Simulation summary

When AlPS4 [C2/m] is calculated with HSE06 hybrid DFT, the calculated smallest direct band-gap energy Eg,dir is 3.18 eV and the calculated SOC-corrected band gap is 2.99 eV. When C4H6NiO6 [#14] is calculated with HSE06 hybrid DFT, the calculated smallest direct band-gap energy Eg,dir is 5.84 eV.